1. α-cristobalite SiO2 (101) with silanol number α_OH = 4.9 nm⁻² (single silanols), N atom (in C6H19N3Sb; bonded to H, 2 C and Sb) of reacted Sb(NMe2)3 (turned into C6H19N3Sb (with H from the slab, on O)), adsorbed at an areal density of 0.61/nm²: r2SCAN on r2SCAN+rVV10 geometries (remark: other products may be lower; less sure, as electrons probably drifted into a level that the hole pulls down) Bader charge of N with the core hole (hole charge included) -1.24 e, adsorbate's uptake of Bader electrons in response to core ionisation (overstates the charge transfer) 0.09
2. (0001) face of beta-Si3N4 bearing 6.0 NH2 and 6.0 NH species per square nanometre, surface N atom (bonded to Si, and to Ta of the adsorbate; accepting an H bond from N; level with the adsorbate-free surface's top heavy atom) beside the adsorbed product of the step N-TaCl4* + NH3 → N-TaCl3(NH2)* + HCl (earlier: TaCl5 binds at N-H and loses Cl as HCl), adsorbed at an areal density of 0.67/nm²: r2SCAN on r2SCAN+rVV10 geometries (remark: the product may have lower forms) ground-state partial charge on N from Bader analysis -1.68 e, Bader charge of N with the core hole (hole charge included) -1.36 e